compound & symmetry & theory & result & measured \\
\hline
yttrium scandium arsenide Y2ScAs2 & No. 127 & DFT (r2SCAN) & volume per atom 22.8 Å^3/atom & - \\
CaMnNI & P-3m1 & r²SCAN+rVV10 & formation energy from the elements -0.99 eV per atom & - \\
CaZn(CO3)2 & R-3 & r²SCAN+rVV10 & mass per unit volume 3.54 g/cm^3; signed distance to the hull of all other phases (positive above) 6 meV per atom; cohesive energy of the solid 5.69 eV per atom & density 3.45 g/cm³ (minrecordite, dolomite type, specific gravity) \\
Pt5InP & P4/mmm & DFT (r2SCAN) & computed electronic band gap 0.00 eV & - \\
magnesium manganese oxide MgMn19O20 & No. 12 & r²SCAN+U & mass per unit volume 5.29 g/cm^3; signed distance to the hull of all other phases (positive above) 6 meV per atom & - \\
thallium ytterbium sulfide TlYbS2 & No. 166 & DFT (r2SCAN) & maximum local moment m_max 0.71 μB; magnetization 0.00 T; E(lowest non-FM order) − E(FM) -12 meV per magnetic atom & - \\
lithium iron molybdenum oxide Li3Fe2MoO6 & No. 12 & DFT (r2SCAN) & formation energy from the elements -1.94 eV per atom & - \\
Nb3WB2C3 & R3m & DFT (r2SCAN) & formation energy from the elements -0.52 eV per atom & - \\